## dissociation of adsorbed HCOOH into adsorbed CHOH and O on C6H6-precovered Mo(321) (1.2 C6H6 per nm²), periodic surface cell of 1.67 square nanometres
optB88-vdW//rev-vdW-DF2 results
remark: the same calculation in rev-vdW-DF2 missed its lab check on clean surfaces' barriers
E_a from the adsorbed reactant: 0.48 eV
reverse E_a relative to isolated adsorbed products: 1.70 eV

## Al(acac)(CH3)2(ads) → Al(acac)(CH3)(ads) + CH3(ads) on Ru(10-11), acac: acetylacetonate
RPBE//rev-vdW-DF2 results
E_a from the adsorbed reactant: 0.11 eV
energy of the activated complex relative to the reactant in the gas phase: -0.30 eV

## reaction Rh(C2H4)2(Cp)* → Rh(C2H4)2* + (Cp)* on Rh(111) precovered with 7.6 CO per nm², periodic surface cell of 1.57 square nanometres
rev-vdW-DF2 results
remark: this method missed its lab check on clean surfaces' barriers; DFT didn't follow the whole path
E_a from the adsorbed reactant: 0.67 eV